Computed values

Formula & Space group & Case & Method & Remark & Substitution energy [eV] \\
\hline
Cd2GeSiP4 & I-4, tetragonal & tin incorporated on the phosphorus sublattice (SnP), on 1 of 20 sublattice sites & PBEsol & - & 1.64 \\
ZrS2 & P6_3mc, hexagonal & antimony incorporated on the zirconium sublattice (SbZr), on 1 of 8 sublattice sites & PET-OMat-S+D3(BJ) (machine-learned potential) & - & 4.40 \\
6H-perovskite Ba3CaRu2O9 & - & bismuth incorporated on the ruthenium sublattice (BiRu), on 1 of 4 sublattice sites & r²SCAN & not the ground state & 1.08 \\
Hf5TiN6 & R32 & Zr substituting for Hf (site 1 of 2), 1 in 20 & PET-OMat-S (machine-learned potential) & - & 0.05 \\
A15 Mo3Ge & - & iron incorporated on the molybdenum sublattice (FeMo), on 1 of 24 sublattice sites & r²SCAN & - & 0.94 \\
Sr3GaSb3 & P2_1/c, monoclinic & cadmium incorporated on the gallium sublattice (CdGa) (site 1 of 2), on 1 of 8 sublattice sites & PBEsol & doubtful & 0.26 \\
TiCoAs & Pnma & V substituting for Ti, 1 in 8 & PBEsol & - & 1.21 \\
Cu2B2SSe3 & C2, monoclinic & arsenic incorporated on the sulfur sublattice (AsS), on 1 of 4 sublattice sites & mBEEF & doubtful: it includes the strain energy of another functional's geometry & 1.30 \\
rhombohedral Bi2Se3 & - & sulfur incorporated on the selenium sublattice (SSe) (6-fold site), on 1 of 21 sublattice sites & PBEsol+D3(BJ) & doubtful: it includes the strain energy of another functional's geometry & -0.24 \\
Pb3CdSnTe5 & Cm, monoclinic & indium incorporated on the lead sublattice (InPb) (site 2 of 3), on 1 of 9 sublattice sites & PBEsol & - & 0.32 \\
HfPd6Ag & P4/mmm, tetragonal & gold incorporated on the palladium sublattice (AuPd) (next to 4 Ag and 8 Pd), on 1 of 24 sublattice sites & r2SCAN+SOC & - & -0.30 \\
NaO & P6_3/mmc, hexagonal & nitrogen incorporated on the oxygen sublattice (NO), on 1 of 16 sublattice sites & PBEsol & - & 3.26 \\
Hg2Ge2P3As & C2, monoclinic & sulfur incorporated on the phosphorus sublattice (SP) (site 2 of 2), on 1 of 12 sublattice sites & r²SCAN & doubtful & 0.07 \\
In6AlP6As & P1 & Se substituting for P (site 4 of 6), 1 in 12 & r²SCAN & doubtful & 0.46 \\
La5Pb3S & P6_3/mcm, hexagonal & bismuth incorporated on the lead sublattice (BiPb), on 1 of 12 sublattice sites & r²SCAN & - & -0.64 \\
BaZn5 & Cmcm, orthorhombic & gallium incorporated on the zinc sublattice (GaZn) (site 2 of 3), on 1 of 20 sublattice sites & PET-OMAD-S (machine-learned potential) & - & -0.15 \\
SrLa2Sn2 & P4/mbm & Sb substituting for Sn, 1 in 12 & r2SCAN+rVV10 & - & -1.00 \\
B11 TiAu & P4/nmm, tetragonal & zirconium incorporated on the gold sublattice (ZrAu), on 1 of 16 sublattice sites & r²SCAN & - & 1.46 \\
MnRh5Se8 & I-4m2 & S substituting for Se (next to 4 Rh), 1 in 16 & PET-OMat-S (machine-learned potential) & - & -0.07 \\
Sc2In3AlN6 & P2/m, monoclinic & oxygen incorporated on the nitrogen sublattice (ON) (next to 2 Al, 3 In and 1 Sc), on 1 of 12 sublattice sites & PBEsol & - & -2.09 \\
LiCd2InTe4 & I-42m, tetragonal & silicon incorporated on the indium sublattice (SiIn), on 1 of 4 sublattice sites & r²SCAN & doubtful & 2.14 \\
MgAuBiTe3 & P2_1/m, monoclinic & sodium incorporated on the magnesium sublattice (NaMg), on 1 of 4 sublattice sites & HSE06 & - & -0.45 \\
Pt3Se4Te2 & R3, rhombohedral & bromine incorporated on the tellurium sublattice (BrTe) (site 2 of 2), on 1 of 8 sublattice sites & PET-MAD-S 1.6 (machine-learned potential) & doubtful: it includes the strain energy of another functional's geometry & 0.43 \\
Mg2B & P-3m1 & Ga substituting for B, 1 in 18 & rev-vdW-DF2 & doubtful: it includes the strain energy of another functional's geometry & 1.64 \\